DFT results

SnMg5Se4Te2 (P3m1) by LDA (remark: doubtful: it includes the strain energy of another functional's geometry) => E_f -0.9 eV atom⁻¹
C2H9N4O4Sb (Cc) by r2SCAN+rVV10 => E_f -0.7 eV atom⁻¹
Cs4AuH3 (Pmmm) by HSE06 => lattice parameter along the a axis 4.674 Å, b lattice parameter 6.867 Å, c-axis lattice parameter 9.595 Å, ρ_calc 3.945 g/cc, average nearest-neighbour interatomic distance 3.255 Å
SrCaFeH6 (F-43m) by MACE-MPA-0 (machine-learned potential) => cell volume per atom 10 Å³ per atom